Computed values

| Compound | Case | Functional | Remark | Log10 of the net rate per site in s⁻¹, ignoring competing reactions (150 °C) | Log10 of the net rate per site in s⁻¹, ignoring competing reactions (250 °C) | Log10 of the net rate per site in s⁻¹, ignoring competing reactions (350 °C) | Log10 of the net rate per site in s⁻¹, ignoring competing reactions (450 °C) |
|---|---|---|---|---|---|---|---|
| hydroxylated (-111) surface of monoclinic ZrO2, with 4.5 bridging OH groups per nm² | reaction Si(nPr)(OMe)3 → Si(nPr)(OMe)2* + OMe* (with one of the surface's OH pulled off it and onto the Si; Si(nPr)(OMe)3 = trimethoxy(propyl)silane), supercell area 1.33 nm², p_gas = 10 Pa | transition-state theory on HSE06-D3(BJ)//r2SCAN+rVV10 | r2SCAN+rVV10 missed its lab check on sticking probabilities; a higher saddle may lie on the way; includes a rearrangement of the surface; the product can fall back, so it assumes a further step that takes 1 s; with estimated vibrations | -4.3 | -3.5 | -3.3 | -5.3 |